First-principles data

According to GGA-PBEsol, HfNbAg (No. 107) has a θ<sub>D</sub> from the mean sound velocity of 203.6 K. At the GGA-PBEsol level, Cs<sub>2</sub>MnF<sub>4</sub> (No. 139) (remark: not the ground state) shows a θ<sub>D</sub> from the mean sound velocity of 213.2 K.